Computed values

When rhombohedral perovskite lanthanum orthochromite (+1.5% equibiaxial strain in (10-10)) is calculated with mBJ, the theoretical direct gap Eg,dir is 3.088 eV. As measured, unstrained LaCrO3 (Pnma) has a band gap of 3.21 eV (powder). We ran DFT-HSE06 on Sr2Nb2O7 (space group C2/m) and found that its theoretical direct gap Eg,dir is 5.812 eV. As measured, Sr2Nb2O7 (layered perovskite, Cmc21) has a band gap of 4.0 eV. We ran DFT-HSE06 on LuCo (space group Pm-3m) (remark: doubtful: a missing or small moment may come from starting with too little spin, or none) and found that its total magnetic moment per atom is 0.00 Bohr magnetons per atom. We ran HSE06+D3(BJ) on Bi6S2Te7 (space group C2/m) ((100)-plane biaxial strain: -4.5%, cell clamped out of plane) and found that its theoretical energy gap is 0.62 eV. We ran SOGGA on IrCo3Ni (space group Imm2) (+2% equibiaxial strain in (010)) and found that its electronic DOS in a window of about ±0.4 eV centered on the Fermi energy is 1.327 states/eV per atom and its highest spin magnetic moment among all atomic sites is 1.654 μ_B. When In5N4As (space group R3m) is calculated with DFT-r2SCAN, the atomic volume is 17.7 Å³/atom. When BaCaAl4Se4Te4 (space group C222) is calculated with evGW0@r2SCAN, the absorption edge at α = 10 μm⁻¹ is 4.384 eV, the reflectance at 589 nm is 16.86 %, the refractive index n (λ = 589 nm) is 2.393, the Im(ñ) at 589 nm is 0.000, the refractive index n (λ = 193 nm) is 2.707 and the Im(ñ) at 193 nm is 2.157. We ran PET-OMat-S (machine-learned potential) on HfPdP (space group P-62m) and found that its atomic volume is 15.9 Å³/atom. When HfFe5 (space group F-43m) is calculated with PET-OMat-S (machine-learned potential), the Voigt–Reuss–Hill shear modulus is 69.04 GPa, the E_Hill is 181.0 GPa, the elastic stiffness constant C11 is 240.2 GPa, the elastic stiffness constant C12 is 119.3 GPa, the elastic stiffness constant C44 is 75.48 GPa and the Poisson's ratio from the Hill-averaged bulk and shear moduli is 0.311. When Y3Pd3Al2Cd (space group Amm2) is calculated with DFT-PBEsol, the atomic volume is 19.9 Å³/atom. We ran PET-OMat-S (machine-learned potential) on MgNiC2 (space group P4/nmm) and found that its lowest zone-centre optic mode frequency (negative when imaginary) is 81.24 cm-1. When Pt2NiSn (space group P4/mmm) is calculated with DFT-r2SCAN, the mass per unit volume is 15.50 g/cm³, the average nearest-neighbor distance is 2.776 angstrom, the cell length a is 3.945 angstrom, the length of lattice vector c is 3.906 angstrom and the Sn-site bond length averaged over the 12 nearest neighbours is 2.780 angstrom.